At the GGA-PBE level, CsLaNi4As4 [C2/m] shows a volume of 20.0 Å³/atom.